Relaxed structures from a DFT study of a W vacancy near the interface of h-BN on monolayer WSe2

They can include metastable forms and reference structures, such as a clean host or a free molecule. Learned potentials proposed many of the starting structures, and made any amorphous part.

A periodic cell (B84N84Se32W15, charge +2), relaxed in r2SCAN+rVV10:
215
Lattice="13.1978 0 0 0 11.4296 0 0 0 16.7688" pbc="T T T"
Se 11.055 1.213 1.54
Se 12.715 4.041 1.548
Se 1.174 6.845 1.541
Se 4.459 6.884 1.55
Se 7.829 1.222 1.55
Se 4.556 1.253 1.598
Se 2.843 4 1.593
Se 6.195 4.094 1.552
Se 9.446 4.071 1.569
Se 7.779 6.94 1.574
Se 11.077 6.912 1.568
Se 6.083 9.8 1.59
Se 9.425 9.767 1.564
Se 12.74 9.762 1.586
Se 1.208 1.133 1.679
Se 2.79 9.763 1.654
W 9.447 0.237 3.24
W 6.187 0.314 3.238
W 12.646 0.265 3.241
W 1.127 3.101 3.24
W 4.592 3.137 3.239
W 7.808 3.112 3.239
W 11.091 3.094 3.24
W 2.824 5.938 3.24
W 12.727 5.941 3.24
W 6.134 5.979 3.239
W 9.434 5.973 3.24
W 1.166 8.697 3.24
W 4.453 8.749 3.24
W 7.768 8.844 3.239
W 11.072 8.813 3.24
Se 1.204 1.133 4.804
Se 2.791 9.762 4.828
Se 7.826 1.222 4.928
Se 11.053 1.214 4.941
Se 4.55 1.251 4.875
Se 2.843 4 4.887
Se 12.715 4.041 4.932
Se 6.195 4.094 4.927
Se 9.446 4.071 4.91
Se 1.175 6.845 4.939
Se 4.46 6.883 4.929
Se 7.779 6.94 4.904
Se 11.077 6.912 4.912
Se 6.083 9.801 4.887
Se 9.424 9.767 4.915
Se 12.74 9.761 4.895
B 2.639 0.19 8.321
N 4.052 0.461 8.319
N 10.651 0.461 8.342
B 0.281 1.006 8.314
B 6.881 1.006 8.344
N 1.696 1.279 8.311
B 4.524 1.822 8.322
B 11.122 1.822 8.339
N 5.938 2.095 8.323
N 12.536 2.095 8.311
B 2.168 2.639 8.316
B 8.766 2.639 8.349
N 3.581 2.911 8.311
N 10.18 2.911 8.335
B 6.409 3.455 8.339
B 13.008 3.456 8.331
N 1.224 3.728 8.31
N 7.823 3.728 8.329
B 4.053 4.272 8.33
B 10.651 4.272 8.347
N 5.466 4.544 8.34
N 12.065 4.545 8.348
B 1.695 5.088 8.331
B 8.294 5.089 8.343
N 3.11 5.361 8.317
N 9.709 5.361 8.336
N 0.752 6.176 8.345
N 7.351 6.176 8.346
B 3.582 6.721 8.335
N 4.996 6.993 8.347
B 1.224 7.537 8.335
B 7.823 7.537 8.342
N 2.638 7.809 8.312
N 9.237 7.81 8.332
B 5.467 8.354 8.334
B 12.065 8.353 8.343
N 0.282 8.626 8.319
N 6.881 8.626 8.324
B 3.11 9.171 8.316
B 9.708 9.171 8.343
N 4.524 9.442 8.308
N 11.123 9.442 8.323
B 0.753 9.987 8.318
B 7.352 9.987 8.339
N 2.166 10.259 8.314
B 4.995 10.803 8.321
B 11.594 10.803 8.33
N 6.409 11.076 8.322
N 13.008 11.076 8.306
B 9.237 0.19 8.362
N 8.295 1.279 8.36
B 5.938 5.905 8.355
B 12.536 5.905 8.363
B 10.18 6.722 8.352
N 11.595 6.994 8.363
N 8.765 10.259 8.35
N 2.637 0.195 11.624
N 9.236 0.195 11.624
B 4.051 0.467 11.623
B 10.65 0.467 11.624
N 0.28 1.011 11.624
N 6.879 1.011 11.624
B 1.694 1.283 11.624
B 8.293 1.283 11.624
N 4.522 1.827 11.623
N 11.121 1.827 11.624
B 5.936 2.1 11.623
B 12.535 2.1 11.624
N 2.166 2.644 11.624
N 8.764 2.644 11.624
B 3.58 2.916 11.623
B 10.178 2.916 11.624
N 6.408 3.46 11.623
N 13.007 3.46 11.624
B 1.223 3.732 11.624
B 7.822 3.733 11.624
N 4.051 4.277 11.623
N 10.65 4.277 11.624
B 5.465 4.549 11.623
B 12.064 4.549 11.624
N 1.694 5.093 11.624
N 8.293 5.093 11.624
B 3.108 5.365 11.624
B 9.707 5.365 11.624
N 5.936 5.91 11.623
N 12.535 5.91 11.624
B 0.751 6.182 11.624
B 7.35 6.182 11.624
N 3.579 6.726 11.624
N 10.178 6.726 11.624
B 4.994 6.998 11.624
B 11.592 6.998 11.624
N 1.223 7.542 11.624
N 7.822 7.542 11.624
B 2.637 7.814 11.624
B 9.236 7.814 11.624
N 5.465 8.359 11.624
N 12.064 8.359 11.625
B 0.28 8.631 11.625
B 6.879 8.631 11.624
N 3.108 9.175 11.624
N 9.707 9.175 11.624
B 4.522 9.447 11.624
B 11.121 9.447 11.624
N 0.751 9.992 11.625
N 7.35 9.992 11.624
B 2.166 10.264 11.624
B 8.764 10.264 11.624
N 4.994 10.808 11.624
N 11.593 10.808 11.624
B 6.407 11.08 11.624
B 13.007 11.08 11.624
B 2.638 0.188 14.927
B 9.236 0.188 14.886
N 4.051 0.459 14.928
N 10.65 0.459 14.906
B 0.281 1.004 14.935
B 6.88 1.004 14.903
N 1.695 1.277 14.938
N 8.294 1.277 14.887
B 4.523 1.82 14.925
B 11.121 1.82 14.909
N 5.938 2.093 14.923
N 12.535 2.093 14.938
B 2.167 2.637 14.932
B 8.765 2.637 14.899
N 3.58 2.909 14.936
N 10.179 2.909 14.913
B 6.408 3.453 14.908
B 13.007 3.454 14.917
N 1.223 3.726 14.938
N 7.822 3.725 14.918
B 4.052 4.269 14.917
B 10.65 4.27 14.902
N 5.465 4.542 14.907
N 12.064 4.543 14.901
B 1.694 5.086 14.918
B 8.294 5.086 14.905
N 3.109 5.359 14.931
N 9.708 5.359 14.912
B 5.937 5.903 14.892
B 12.535 5.903 14.886
N 0.752 6.174 14.904
N 7.351 6.174 14.901
B 3.581 6.719 14.913
B 10.18 6.72 14.896
N 4.995 6.991 14.9
N 11.594 6.992 14.886
B 1.224 7.535 14.914
B 7.822 7.535 14.905
N 2.638 7.807 14.936
N 9.236 7.808 14.916
B 5.466 8.352 14.914
B 12.064 8.351 14.906
N 0.281 8.624 14.93
N 6.88 8.624 14.923
B 3.109 9.168 14.932
B 9.707 9.168 14.905
N 4.523 9.44 14.94
N 11.122 9.44 14.926
B 0.752 9.985 14.931
B 7.351 9.985 14.908
N 2.165 10.257 14.935
N 8.764 10.257 14.898
B 4.994 10.801 14.926
B 11.593 10.801 14.919
N 6.409 11.074 14.925
N 13.007 11.074 14.943

A periodic cell (B84N84Se32W15, charge +2, net moment 2 μB), relaxed in r2SCAN+rVV10:
215
Lattice="13.1978 0 0 0 11.4296 0 0 0 16.7688" pbc="T T T"
Se 8.722 1.403 1.546
Se 11.96 1.399 1.548
Se 0.401 4.259 1.545
Se 7.075 4.257 1.549
Se 2.091 7.046 1.545
Se 5.388 7.052 1.542
Se 2.087 1.384 1.646
Se 5.398 1.377 1.641
Se 3.74 4.195 1.591
Se 10.34 4.256 1.572
Se 8.69 7.108 1.57
Se 11.989 7.114 1.567
Se 3.736 9.937 1.644
Se 0.467 9.967 1.589
Se 7.011 9.967 1.588
Se 10.335 9.959 1.565
W 10.34 0.43 3.239
W 0.377 0.474 3.239
W 7.107 0.475 3.238
W 2.008 3.321 3.239
W 5.47 3.311 3.239
W 8.695 3.291 3.239
W 11.986 3.29 3.239
W 0.433 6.145 3.239
W 3.743 6.129 3.238
W 7.04 6.148 3.238
W 10.344 6.161 3.239
W 2.095 8.907 3.238
W 5.385 8.91 3.238
W 8.685 9.013 3.239
W 11.99 9.016 3.239
Se 2.087 1.385 4.833
Se 5.398 1.378 4.837
Se 3.736 9.938 4.83
Se 8.722 1.403 4.931
Se 11.96 1.399 4.93
Se 3.74 4.196 4.886
Se 0.401 4.259 4.933
Se 7.075 4.258 4.928
Se 10.34 4.256 4.906
Se 2.091 7.047 4.932
Se 5.388 7.052 4.934
Se 8.689 7.108 4.907
Se 11.989 7.115 4.911
Se 0.468 9.967 4.888
Se 7.011 9.967 4.889
Se 10.335 9.959 4.912
B 2.388 0.139 8.315
B 8.986 0.14 8.334
N 3.801 0.412 8.297
N 10.4 0.412 8.316
B 0.031 0.956 8.336
B 6.63 0.956 8.334
N 1.444 1.228 8.323
N 8.043 1.228 8.342
B 4.273 1.772 8.315
B 10.872 1.773 8.338
N 5.687 2.045 8.323
N 12.286 2.045 8.343
B 1.916 2.589 8.331
B 8.515 2.588 8.348
N 3.33 2.861 8.312
N 9.929 2.861 8.332
B 6.159 3.405 8.335
B 12.758 3.405 8.346
N 0.974 3.677 8.336
N 7.573 3.677 8.342
B 3.801 4.221 8.324
B 10.4 4.222 8.342
N 5.216 4.494 8.316
N 11.815 4.494 8.332
B 1.445 5.038 8.33
B 8.044 5.038 8.338
N 2.859 5.31 8.319
N 9.458 5.31 8.336
B 5.687 5.854 8.333
B 12.285 5.855 8.341
N 0.502 6.127 8.316
N 7.101 6.127 8.316
B 3.33 6.671 8.342
N 4.744 6.943 8.341
B 0.974 7.488 8.332
B 7.573 7.488 8.336
N 2.388 7.76 8.335
B 5.216 8.303 8.336
N 0.031 8.576 8.322
N 6.63 8.575 8.319
B 2.859 9.12 8.329
B 9.458 9.12 8.349
N 4.274 9.392 8.321
N 10.872 9.392 8.347
B 0.502 9.936 8.325
B 7.101 9.937 8.327
N 1.916 10.209 8.311
N 8.515 10.208 8.322
B 4.744 10.753 8.315
B 11.343 10.752 8.334
N 6.158 11.025 8.315
N 12.757 11.025 8.318
B 9.929 6.671 8.357
N 11.342 6.943 8.355
N 8.987 7.76 8.351
B 11.814 8.303 8.351
N 2.386 0.143 11.622
N 8.985 0.143 11.623
B 3.8 0.415 11.622
B 10.399 0.415 11.623
N 0.029 0.96 11.623
N 6.628 0.96 11.622
B 1.443 1.232 11.623
B 8.042 1.232 11.623
N 4.271 1.776 11.623
N 10.87 1.776 11.623
B 5.685 2.048 11.622
B 12.284 2.048 11.623
N 1.914 2.593 11.623
N 8.513 2.593 11.623
B 3.328 2.865 11.623
B 9.927 2.865 11.623
N 6.156 3.409 11.623
N 12.755 3.409 11.623
B 0.972 3.681 11.623
B 7.57 3.681 11.623
N 3.8 4.225 11.622
N 10.399 4.225 11.623
B 5.214 4.497 11.622
B 11.813 4.497 11.623
N 1.443 5.042 11.622
N 8.042 5.042 11.623
B 2.857 5.314 11.622
B 9.456 5.314 11.623
N 5.685 5.858 11.622
N 12.284 5.858 11.623
B 0.5 6.13 11.623
B 7.099 6.13 11.622
N 3.328 6.675 11.622
N 9.927 6.675 11.623
B 4.742 6.947 11.622
B 11.341 6.947 11.623
N 0.972 7.491 11.622
N 7.57 7.491 11.622
B 2.386 7.763 11.622
B 8.985 7.763 11.623
N 5.214 8.307 11.622
N 11.813 8.307 11.622
B 0.029 8.58 11.622
B 6.628 8.579 11.622
N 2.857 9.124 11.622
N 9.456 9.124 11.623
B 4.271 9.396 11.622
B 10.87 9.396 11.623
N 0.5 9.94 11.623
N 7.099 9.94 11.622
B 1.914 10.212 11.622
B 8.513 10.212 11.623
N 4.742 10.757 11.622
N 11.341 10.757 11.623
B 6.156 11.029 11.622
B 12.755 11.029 11.623
B 2.388 0.139 14.931
B 8.986 0.14 14.912
N 3.802 0.412 14.948
N 10.401 0.412 14.93
B 0.031 0.956 14.909
B 6.63 0.956 14.911
N 1.445 1.228 14.922
N 8.043 1.228 14.904
B 4.273 1.772 14.93
B 10.872 1.773 14.908
N 5.687 2.045 14.922
N 12.286 2.045 14.903
B 1.917 2.589 14.915
B 8.515 2.588 14.897
N 3.33 2.861 14.933
N 9.929 2.861 14.913
B 6.159 3.405 14.91
B 12.758 3.405 14.899
N 0.974 3.677 14.909
N 7.573 3.677 14.904
B 3.802 4.221 14.921
B 10.401 4.222 14.904
N 5.216 4.494 14.929
N 11.815 4.494 14.914
B 1.445 5.038 14.915
B 8.045 5.038 14.907
N 2.859 5.31 14.927
N 9.458 5.31 14.909
B 5.687 5.854 14.912
B 12.285 5.855 14.905
N 0.502 6.127 14.93
N 7.101 6.127 14.929
B 3.33 6.671 14.903
B 9.929 6.671 14.888
N 4.744 6.943 14.904
N 11.343 6.943 14.891
B 0.974 7.488 14.914
B 7.574 7.488 14.909
N 2.388 7.76 14.91
N 8.987 7.76 14.894
B 5.216 8.303 14.909
B 11.815 8.303 14.895
N 0.031 8.576 14.923
N 6.63 8.575 14.926
B 2.859 9.12 14.916
B 9.459 9.12 14.896
N 4.274 9.392 14.924
N 10.873 9.392 14.899
B 0.503 9.936 14.92
B 7.101 9.937 14.918
N 1.917 10.209 14.934
N 8.516 10.208 14.923
B 4.745 10.753 14.93
B 11.344 10.752 14.912
N 6.159 11.025 14.93
N 12.757 11.025 14.927

A periodic cell (B84N84Se32W15, charge +2, net moment 2 μB), relaxed in r2SCAN+rVV10:
215
Lattice="13.1978 0 0 0 11.4296 0 0 0 16.7688" pbc="T T T"
Se 8.841 1.46 1.545
Se 12.08 1.456 1.548
Se 0.52 4.316 1.544
Se 7.194 4.314 1.548
Se 2.211 7.102 1.544
Se 5.507 7.108 1.541
Se 2.206 1.44 1.646
Se 5.517 1.434 1.641
Se 3.858 4.25 1.591
Se 10.459 4.311 1.572
Se 8.81 7.165 1.569
Se 12.108 7.171 1.566
Se 0.586 10.023 1.589
Se 3.855 9.992 1.644
Se 7.13 10.023 1.587
Se 10.454 10.016 1.565
W 0.496 0.53 3.239
W 7.227 0.531 3.238
W 10.459 0.487 3.239
W 8.814 3.347 3.238
W 12.105 3.346 3.239
W 2.127 3.377 3.239
W 5.59 3.368 3.238
W 0.552 6.202 3.238
W 3.862 6.185 3.238
W 7.159 6.205 3.238
W 10.463 6.217 3.238
W 2.214 8.962 3.238
W 5.503 8.966 3.238
W 8.805 9.07 3.238
W 12.108 9.072 3.238
Se 2.204 1.442 4.834
Se 5.517 1.434 4.835
Se 3.855 9.995 4.829
Se 8.84 1.46 4.931
Se 12.08 1.456 4.929
Se 0.519 4.316 4.933
Se 3.858 4.251 4.886
Se 7.194 4.315 4.928
Se 10.459 4.311 4.905
Se 2.211 7.103 4.932
Se 5.507 7.108 4.934
Se 8.809 7.165 4.907
Se 12.108 7.171 4.911
Se 0.586 10.023 4.888
Se 7.129 10.023 4.889
Se 10.454 10.016 4.912
B 2.353 0.123 8.315
B 8.952 0.124 8.331
N 3.767 0.396 8.298
N 10.366 0.396 8.316
B 6.595 0.94 8.331
B 13.194 0.94 8.338
N 1.41 1.212 8.321
N 8.009 1.212 8.334
B 4.238 1.756 8.315
B 10.838 1.757 8.339
N 5.653 2.029 8.325
N 12.252 2.029 8.348
B 1.882 2.573 8.33
B 8.481 2.572 8.345
N 3.296 2.845 8.31
N 9.895 2.845 8.33
B 6.125 3.389 8.336
N 0.94 3.661 8.339
N 7.539 3.661 8.342
B 3.767 4.205 8.323
B 10.366 4.206 8.342
N 5.182 4.478 8.318
N 11.781 4.478 8.335
B 1.41 5.022 8.332
B 8.01 5.022 8.339
N 2.825 5.295 8.318
N 9.423 5.295 8.336
B 5.652 5.839 8.33
B 12.251 5.839 8.34
N 0.468 6.111 8.317
N 7.067 6.111 8.315
B 3.296 6.655 8.341
N 4.709 6.927 8.334
N 11.308 6.927 8.349
B 0.939 7.472 8.334
B 7.539 7.472 8.336
N 2.353 7.744 8.34
B 5.181 8.288 8.332
B 11.78 8.287 8.349
N 6.596 8.56 8.316
N 13.194 8.56 8.323
B 2.825 9.104 8.334
N 4.239 9.376 8.322
N 10.838 9.376 8.349
B 0.468 9.921 8.328
B 7.067 9.921 8.325
N 1.882 10.193 8.316
N 8.481 10.193 8.323
B 4.71 10.738 8.315
B 11.309 10.736 8.335
N 6.124 11.009 8.312
N 12.723 11.009 8.32
B 12.723 3.389 8.35
B 9.895 6.655 8.356
N 8.952 7.744 8.355
B 9.424 9.104 8.352
N 2.35 0.128 11.622
N 8.949 0.128 11.623
B 3.764 0.4 11.622
B 10.363 0.4 11.623
N 6.592 0.944 11.623
N 13.191 0.944 11.623
B 1.408 1.216 11.623
B 8.006 1.216 11.623
N 4.236 1.76 11.623
N 10.835 1.76 11.623
B 5.65 2.032 11.623
B 12.249 2.033 11.623
N 1.879 2.577 11.623
N 8.478 2.577 11.623
B 3.293 2.849 11.623
B 9.892 2.849 11.623
N 6.121 3.393 11.623
N 12.72 3.393 11.623
B 0.936 3.665 11.623
B 7.535 3.665 11.623
N 3.764 4.21 11.623
N 10.363 4.21 11.623
B 5.178 4.482 11.623
B 11.777 4.482 11.623
N 1.408 5.026 11.623
N 8.007 5.026 11.623
B 2.822 5.298 11.623
B 9.421 5.298 11.623
N 5.65 5.842 11.622
N 12.249 5.842 11.623
B 0.465 6.114 11.623
B 7.064 6.114 11.623
N 3.293 6.659 11.622
N 9.892 6.659 11.623
B 4.707 6.931 11.622
B 11.306 6.931 11.623
N 0.936 7.475 11.623
N 7.535 7.475 11.623
B 2.35 7.747 11.622
B 8.949 7.747 11.623
N 5.178 8.292 11.622
N 11.777 8.292 11.623
B 6.593 8.564 11.622
B 13.191 8.564 11.623
N 2.822 9.108 11.622
N 9.421 9.108 11.623
B 4.236 9.38 11.622
B 10.835 9.38 11.623
N 0.465 9.924 11.623
N 7.064 9.924 11.622
B 1.879 10.197 11.622
B 8.478 10.197 11.623
N 4.707 10.741 11.622
N 11.306 10.741 11.623
B 6.121 11.013 11.622
B 12.72 11.013 11.623
B 2.354 0.124 14.93
B 8.952 0.124 14.915
N 3.768 0.397 14.947
N 10.367 0.397 14.93
B 6.596 0.941 14.914
B 13.194 0.941 14.908
N 1.41 1.213 14.925
N 8.009 1.213 14.911
B 4.239 1.757 14.93
B 10.838 1.758 14.907
N 5.653 2.03 14.92
N 12.252 2.03 14.898
B 1.882 2.573 14.916
B 8.481 2.573 14.901
N 3.296 2.846 14.935
N 9.895 2.846 14.916
B 6.125 3.39 14.909
B 12.724 3.39 14.896
N 0.94 3.662 14.907
N 7.539 3.661 14.904
B 3.768 4.206 14.922
B 10.367 4.207 14.904
N 5.182 4.479 14.927
N 11.781 4.479 14.911
B 1.411 5.022 14.913
B 8.01 5.022 14.907
N 2.825 5.295 14.927
N 9.424 5.295 14.91
B 5.653 5.839 14.915
B 12.251 5.839 14.906
N 0.468 6.111 14.929
N 7.067 6.111 14.93
B 3.296 6.656 14.904
B 9.895 6.656 14.889
N 4.71 6.928 14.91
N 11.309 6.927 14.896
B 0.94 7.472 14.911
B 7.539 7.472 14.909
N 2.354 7.745 14.905
N 8.953 7.745 14.89
B 5.182 8.288 14.912
B 11.78 8.288 14.896
N 6.596 8.56 14.929
N 13.195 8.561 14.922
B 2.825 9.105 14.911
B 9.424 9.104 14.894
N 4.239 9.377 14.923
N 10.838 9.376 14.897
B 0.469 9.921 14.918
B 7.067 9.921 14.92
N 1.883 10.193 14.929
N 8.482 10.193 14.922
B 4.71 10.738 14.93
B 11.309 10.737 14.91
N 6.124 11.01 14.932
N 12.723 11.01 14.926

A periodic cell (B84N84Se32W15, charge +1, net moment 3 μB), relaxed in r2SCAN+rVV10:
215
Lattice="13.1978 0 0 0 11.4296 0 0 0 16.7688" pbc="T T T"
Se 11.93 1.555 1.546
Se 0.375 4.419 1.546
Se 8.681 1.54 1.558
Se 2.037 1.555 1.644
Se 3.723 4.333 1.597
Se 7.047 4.395 1.551
Se 10.317 4.401 1.572
Se 2.084 7.204 1.554
Se 5.376 7.214 1.556
Se 8.677 7.243 1.574
Se 11.976 7.267 1.567
Se 0.466 10.125 1.594
Se 7.033 10.091 1.565
Se 10.332 10.108 1.571
Se 5.353 1.494 1.651
Se 3.737 10.123 1.655
W 0.344 0.633 3.238
W 7.076 0.554 3.238
W 10.322 0.585 3.238
W 5.452 3.424 3.238
W 8.67 3.44 3.238
W 11.96 3.442 3.238
W 1.976 3.479 3.238
W 0.416 6.302 3.238
W 3.729 6.27 3.238
W 7.024 6.283 3.238
W 10.333 6.304 3.238
W 2.112 9.076 3.238
W 5.419 9.097 3.238
W 8.681 9.153 3.238
W 11.988 9.165 3.238
Se 5.353 1.494 4.826
Se 2.038 1.554 4.831
Se 3.737 10.122 4.823
Se 8.681 1.54 4.918
Se 11.93 1.555 4.93
Se 3.723 4.333 4.88
Se 0.375 4.419 4.93
Se 7.047 4.395 4.926
Se 10.317 4.401 4.905
Se 2.084 7.204 4.923
Se 5.375 7.214 4.921
Se 8.677 7.243 4.903
Se 11.976 7.267 4.91
Se 0.466 10.125 4.882
Se 7.033 10.091 4.912
Se 10.332 10.108 4.906
B 2.393 0.102 8.326
B 8.991 0.102 8.343
N 3.807 0.374 8.314
N 10.406 0.374 8.329
B 0.036 0.918 8.348
B 6.635 0.918 8.347
N 1.45 1.19 8.338
B 4.278 1.734 8.326
B 10.877 1.735 8.347
N 5.692 2.007 8.342
B 1.922 2.55 8.335
N 3.336 2.823 8.32
N 9.934 2.823 8.34
B 6.164 3.367 8.342
N 0.979 3.639 8.339
N 7.578 3.639 8.346
B 3.807 4.183 8.329
B 10.405 4.184 8.346
N 5.221 4.456 8.326
N 11.82 4.456 8.338
B 1.45 5 8.335
B 8.049 5 8.344
N 2.864 5.273 8.331
N 9.463 5.273 8.348
B 5.692 5.817 8.339
B 12.291 5.817 8.344
N 0.507 6.089 8.325
N 7.106 6.089 8.328
B 0.979 7.45 8.341
B 7.578 7.45 8.347
B 5.221 8.265 8.346
N 0.036 8.538 8.331
N 6.635 8.538 8.333
B 2.865 9.082 8.341
N 4.279 9.354 8.336
B 0.508 9.899 8.333
B 7.106 9.899 8.338
N 1.922 10.171 8.325
N 8.521 10.171 8.336
B 4.75 10.715 8.328
B 11.348 10.714 8.341
N 6.163 10.987 8.333
N 12.762 10.988 8.333
N 8.048 1.19 8.354
N 12.291 2.007 8.358
B 8.52 2.55 8.352
B 12.763 3.367 8.351
B 3.335 6.633 8.353
B 9.934 6.633 8.365
N 4.749 6.905 8.354
N 11.348 6.905 8.361
N 2.393 7.722 8.354
N 8.992 7.722 8.367
B 11.82 8.265 8.353
B 9.463 9.082 8.357
N 10.878 9.354 8.352
N 2.391 0.106 11.622
N 8.99 0.106 11.623
B 3.805 0.378 11.622
B 10.403 0.378 11.623
N 0.034 0.922 11.622
N 6.633 0.922 11.623
B 1.448 1.194 11.622
B 8.047 1.194 11.623
N 4.276 1.739 11.623
N 10.875 1.739 11.623
B 5.69 2.011 11.623
B 12.289 2.011 11.622
N 1.919 2.555 11.622
N 8.518 2.555 11.623
B 3.333 2.827 11.622
B 9.932 2.827 11.623
N 6.161 3.371 11.623
N 12.76 3.371 11.622
B 0.977 3.643 11.622
B 7.575 3.643 11.623
N 3.805 4.188 11.622
N 10.404 4.188 11.623
B 5.219 4.46 11.623
B 11.818 4.46 11.623
N 1.448 5.004 11.622
N 8.047 5.004 11.623
B 2.862 5.276 11.622
B 9.461 5.276 11.623
N 5.69 5.821 11.623
N 12.289 5.821 11.622
B 0.505 6.093 11.622
B 7.104 6.093 11.623
N 3.333 6.637 11.622
N 9.932 6.637 11.623
B 4.747 6.909 11.623
B 11.346 6.909 11.623
N 0.977 7.453 11.622
N 7.575 7.453 11.623
B 2.391 7.726 11.622
B 8.989 7.726 11.623
N 5.219 8.27 11.623
N 11.818 8.27 11.623
B 0.034 8.542 11.622
B 6.633 8.542 11.623
N 2.862 9.086 11.622
N 9.461 9.086 11.623
B 4.276 9.358 11.623
B 10.875 9.358 11.623
N 0.505 9.903 11.622
N 7.104 9.903 11.623
B 1.919 10.175 11.622
B 8.518 10.175 11.623
N 4.747 10.719 11.623
N 11.346 10.719 11.623
B 6.161 10.991 11.623
B 12.76 10.991 11.622
B 2.393 0.101 14.919
B 8.991 0.102 14.903
N 3.807 0.374 14.931
N 10.406 0.374 14.916
B 0.037 0.918 14.897
B 6.635 0.918 14.898
N 1.45 1.189 14.907
N 8.049 1.189 14.891
B 4.279 1.734 14.919
B 10.878 1.735 14.899
N 5.693 2.007 14.903
N 12.292 2.007 14.887
B 1.922 2.55 14.91
B 8.52 2.55 14.894
N 3.336 2.823 14.925
N 9.935 2.823 14.906
B 6.164 3.367 14.904
B 12.763 3.367 14.895
N 0.98 3.639 14.906
N 7.579 3.639 14.9
B 3.807 4.183 14.916
B 10.406 4.184 14.9
N 5.221 4.456 14.92
N 11.82 4.456 14.907
B 1.45 5 14.91
B 8.049 5 14.902
N 2.864 5.272 14.914
N 9.463 5.272 14.898
B 5.692 5.816 14.906
B 12.291 5.817 14.901
N 0.508 6.089 14.92
N 7.107 6.089 14.917
B 3.336 6.633 14.892
B 9.934 6.633 14.881
N 4.749 6.904 14.891
N 11.348 6.904 14.884
B 0.98 7.45 14.905
B 7.579 7.449 14.899
N 2.393 7.722 14.891
N 8.992 7.722 14.879
B 5.221 8.265 14.9
B 11.82 8.265 14.892
N 0.036 8.538 14.914
N 6.635 8.537 14.912
B 2.865 9.082 14.904
B 9.464 9.082 14.889
N 4.279 9.354 14.91
N 10.878 9.353 14.894
B 0.508 9.899 14.912
B 7.106 9.899 14.907
N 1.922 10.17 14.92
N 8.521 10.17 14.909
B 4.75 10.715 14.918
B 11.349 10.714 14.905
N 6.163 10.987 14.913
N 12.762 10.987 14.912
